1. layered hexagonal (held flat) ZnO with Se on 2.08% of the anion sites, stress-free, Zn48O47Se cell: HSE06 on r2SCAN+rVV10 geometries (remark: not checked against measurements) energy relative to the wurtzite phase 141.4 meV per formula unit
2. S diffusion along the coincidence interface of Cu(111) with Si-terminated 3C-SiC(111), matched at 13:9 surface cells, rotated by 13.9°, SiC strained by -1.4% and -1.4%: PBEsol (remark: the same calculation in r2SCAN missed its lab check; an idealized interface) energy of the substitutional S above the most stable state of S there 0.00 eV, energy of the pair of substitutional S and a vacancy on Cu sites above the most stable state of S there 0.86 eV, energy of the S interstitial or interstitialcy above the most stable state of S there 1.88 eV
3. diffusion of the pair of substitutional As and a vacancy on Si sites along the Σ5 (310)[001] symmetric tilt grain boundary in fluorite NiSi2: PBEsol (remark: not checked against measurements; a lower path may exist) migration barrier (along [001]) 1.55 eV, migration barrier (along [1-30]) 1.78 eV, migration barrier in the easiest direction minus the bulk's 0.21 eV, migration barrier in the easiest direction minus the bulk's, plus the segregation energy -0.16 eV
4. an O vacancy with added H near the interface of SiO2 on Si0.75Ge0.25(001) strained to Si, 1.8 Å into the amorphous SiO2 from interface 1: HSE06 (remark: one site in one model; its depth differs with its charge; this method missed its lab check) transition level above valence band of Si0.75Ge0.25 (+1/0) 0.45 eV, transition level above valence band of Si0.75Ge0.25 (0/-1) 0.78 eV
5. β-Si3N4(0001) with 6.0 NH2 and 6.0 NH groups per nm², Cl-substituted at 4.0 NH2 sites per nm², one impact of a neutral 25 eV Ar atom, incident along the normal, on a line that passes 1.45 Å from Cl 0.3 Å above the top and 1.65 Å from H 0.8 Å below the top, slab at 0 K, depths below the host's highest atom, negative above it: r2SCAN molecular dynamics (remark: one trajectory, not a mean) depth of the projectile (at 41.4 fs) -0.10 Å, depth of the projectile (at 44.1 fs) 0.00 Å, depth of the projectile (at 96 fs) 0.31 Å, depth of the projectile (at 159.1 fs) -0.44 Å, depth of the projectile (at 202.6 fs) -1.56 Å, depth of the projectile (at 262.6 fs) -3.35 Å
6. amorphous HfO2 between Ti3AlC(001) electrodes, O atom (bonded to 1 Ti at 2.01 Å and 2 Hf at 2.02 to 2.16 Å; 2.8 Å from the defect's centre; 2.2 Å into the amorphous HfO2 from the electrode's outer plane) at C on O's site (0.4 Å outside the electrode's outer plane) in a stack: LAK ΔSCF on r2SCAN geometries (remark: atoms' shifts narrowly missed their lab check; one small model of the interface; includes a wider rearrangement of the stack; atoms move off their sites; the stack's own moments are left out; the shift's zero is unsure by a few tenths of an eV) core-level O 1s binding-energy shift (relative to the mean line 3 to 5.5 Å from the metal in the amorphous HfO2 without the defect) -0.59 eV
7. gas-phase reaction Ru(C2H5)Cp(CO)2 + Si(NH2)4 → Ru(C2H5)(NH2)(CO)2 + Si(NH2)3(cyclo[CHCHCHCHCH]), second reactant: a molecular model of an amino group; surface modeled: silicon nitride: PBE0-D3(BJ)//ωB97X-D3(BJ) (remark: not checked against measurements; another of the model's groups binds in the highest saddle, which may lie too low) transition-state enthalpy at 298 K (relative to the separated reactants, singlet path, step 1 of 2) 97.8 kJ/mol
8. an O vacancy near the interface of amorphous SiO2 on monolayer MoS2, 4.5 Å into the amorphous SiO2 from interface 1, total charge 0, reaction: Si-Si + H2O → Si-OH + H-Si: r2SCAN+rVV10 + transition-state theory with a kT/h prefactor (remark: one path at one site in one model; may include a change elsewhere in the stack; the reactants have a lower arrangement; not checked against measurements) log10 of the zero-point-corrected forward rate per second (at 125 °C) -11.2, log10 of the zero-point-corrected forward rate per second (at 400 °C) -1.1
9. Al(CH3)2Cl* on Al/Rh-terminated RhAl(110) precovered with 3.0 PF3/nm², 1.01 nm² cell: r2SCAN+rVV10//rev-vdW-DF2 (remark: the same calculation in rev-vdW-DF2 missed its lab check on clean surfaces) adsorption energy (negative if bound) -1.72 eV, change in adsorption energy from the clean surface (positive if weaker) 0.14 eV
10. hydroxylated m-HfO2(001) with 7.6 bridging OH/nm², band of the bend of OH bonded to two Hf (the 3rd highest in wavenumber of 3 such; 3 modes per cell) at the reacting site before the step O-H* + O-HfCl3* → (O)2HfCl2* + HCl (earlier: HfCl4 binds at O-H and loses Cl as HCl; one surface proton had also moved), 1.1 nm² cell: r2SCAN+rVV10 (remark: such values missed their lab check in r2SCAN+rVV10) harmonic wavenumber (intensity-weighted mean) 753 cm-1, harmonic wavenumber with D in place of H 568 cm-1
11. C-for-O substitution in the near-interface region of an a-Al2O3/bixbyite In2O3(001) stack, 6.2 Å into the bixbyite In2O3 from interface 1: TASK (remark: one site in one model; shallow levels aren't counted; a nearby site is lower; a lower state of another sort isn't counted; includes a wider rearrangement of the stack; its depth differs with its charge) stable charge with the Fermi level at the VBM of bixbyite In2O3 6 e, stable charge with the Fermi level at the CBM of bixbyite In2O3 2 e
12. clean Ir(111) single-crystal surface, ordered monolayer of the thiol C10H5F17S (R-SH → RS* + ½ H2, R = 1H,1H,2H,2H-perfluorodecyl), 2.24 molecules per nm², 1 per cell: rev-vdW-DF2 number of gauche bonds in the tails 0 per cell, mean number of bonds to the surface 2 per molecule, mean bond length from the molecule's S to the surface's Ir 2.34 Å
13. hexagonal gallium nitride, F-Li pair (F_N–Li_Ga), charge +1, spin 1/2, about Cs symmetry, nucleus: Li with 3 N at 1.92 to 2.37 Å and 1 F at 2.07 Å, part of the defect, 2.37 Å from the atom with the most spin: HSE06 principal ⁷Li hyperfine value (smallest in size) -1.08 MHz, principal ⁷Li hyperfine value (middle in size) -9.43 MHz, principal ⁷Li hyperfine value (largest in size) -9.78 MHz
14. amorphous In-Ga oxide (In:Ga = 2:1), O atom (bonded to 2 In and 2 Ga; to 1 In and 2 Ga without the defect; 2.59 Å from the defect) at an O vacancy holding one H (charge -1; as H on metal; the missing O was bonded to 2 In and 1 Ga; nearest metals Ga at 1.5 Å, In at 2.0 Å, In at 2.6 Å, In at 3.2 Å and Ga at 3.2 Å): HSE06 on r2SCAN geometries (remark: such values missed their lab check; a learned potential made the glass; it may ionize in a larger cell; metals trap two of the electrons, and in HSE06 such forms are almost never as stable as charge +1) quadrupole coupling C_Q of ¹⁷O -2.29 MHz
15. GaF3(01-12) + 1 GaF3 unit, reaction Ga(NMe2)3* → Ga(NMe2)3(g) at the added Ga atom (originally bonded to 6 F), 2.01 nm² cell: HSE06-D3(BJ)//r2SCAN+rVV10 (remark: not checked against measurements) desorption energy of the etch product 3.70 eV
16. low-cristobalite SiO2(101) (single-silanol coverage: 4.9 nm⁻²), band of the bend of OH bonded to Si (one mode per cell) at the reacting site after the step O-HfCl3* + MeOH → O-HfCl2(OMe)* + HCl (earlier: HfCl4 binds at O-H and loses Cl as HCl), 1.6 nm² cell: rev-vdW-DF2 (remark: such values missed their lab check in r2SCAN+rVV10; the product may have lower forms) harmonic wavenumber 1032 cm-1
17. bare Cu(111), C atom (bonded to O and 2 Co; one of 2 alike) of intact adsorbed Co2(CO)8, coverage 1.14 per nm²: r2SCAN on r2SCAN+rVV10 geometries (remark: at best metastable, as a reacted form is lower) Bader charge of C (ground state) 0.82 e, Bader charge of C (with the core hole, counting its charge) 0.14 e, adsorbate's gain of Bader electrons with the core hole (which overstates the charge transfer) 0.96
18. surface reaction cyclo[C(CH3)CH(SiI2)CHCHCH]* → (MeCp)* + SiI2* on the Sc/Si-terminated ScSi(010) slab, axes labelled so that c < a < b: harmonic transition-state theory on rev-vdW-DF2 (remark: this method missed its lab check on barriers; a reactant or product has no intact minimum) log10 of the forward rate constant in s⁻¹ (200 °C) 8.1, log10 of the forward rate constant in s⁻¹ (300 °C) 8.9, log10 of the forward rate constant in s⁻¹ (400 °C) 9.6
19. clean GaP(001)-2×4 with mixed dimers, reaction H2O(g) → OH* + H* (dissociative adsorption; OH goes to the Ga atom and H to the P atom) at the two atoms of one dimer (bare Ga and bare P), 2.36 nm² cell: rev-vdW-DF2//r2SCAN+rVV10 (remark: not checked against measurements) adsorption energy before reaction (negative if bound) -0.47 eV, reaction energy (from the separated reactants to the product) -0.68 eV
20. CH3CCH(ads) → CH2CCH(ads) + H(ads) on Al-terminated Ni2Al3(10-11): r2SCAN+rVV10//rev-vdW-DF2 (remark: not checked against measurements) reaction energy (each species adsorbed separately) -0.20 eV
21. zirconium carbide (ZrC) (space group Fm-3m), Mn impurity, rich limits set by the pure elements or spontaneous vacancies, ignoring other compounds: optB86b-vdW on r2SCAN geometries (remark: not checked against measurements) equilibrium activation energy of diffusion as an interstitial, from its most stable site (Zr-rich) 3.59 eV, equilibrium activation energy of diffusion as an interstitial, from its most stable site (C-rich) 4.77 eV
22. monoclinic gallium(III) oxide, C-Fe pair (C_O–Fe_Ga), charge +3, spin 2, on the Ga site with 6 O at a mean 2.00 Å and the O site with 3 Ga at a mean 1.87 Å, about Cs symmetry, nucleus: Ga with 3 O at 1.82 to 1.91 Å, 2.64 Å from the atom with the most spin, mean of 2 alike: PBEsol on HSE06 geometries quadrupole coupling eQVzz/h of ⁶⁹Ga -25.2 MHz, net spin on the atom (in its Voronoi cell) 0.024 electrons
23. amorphous indium gallium zinc oxide with an atomic ratio of In:Ga:Zn = 5:1:6, Zn atom (bonded to 4 O at 1.93 to 2.00 Å), defect-free, quenched sample 5: r2SCAN (remark: such values missed their lab check; a learned potential made the glass) quadrupole coupling C_Q of ⁶⁷Zn 9.6 MHz, field-gradient asymmetry η 0.33
24. (La, W) co-doped anatase TiO2 (2 La_Ti + 1 W_Ti in 8 f.u.), lowest arrangement found, stress-free, space group P1, the ideal anatase cell's axes a ≤ b: LDA (remark: not checked against measurements; the anatase cell is probably only metastable; the anatase cell is partly reconstructed; includes local shifts around the defects) mean polar displacement of Ti along a 0.001 Å, mean polar displacement of Ti along b 0.001 Å, mean polar displacement of Ti along c 0.003 Å, ionic polarization from formal charges 3.3 μC/cm²